hybrid DFT (HSE06) predicts that tetragonal yttrium diboride (YB$_2$) (I4/mmm) has a lowest optical phonon at the zone centre (negative if imaginary) of 155.0 cm⁻¹.